Computed values

PET-OMat-S (machine-learned potential) gives cubic PdSb (space group F-43m, #216) an E_form of -0.06 eV per atom.

r2SCAN meta-GGA predicts that RhCo3 (space group Cmmm) (remark: doubtful: it includes the strain energy of another functional's geometry) has an E_form of 0.01 eV per atom.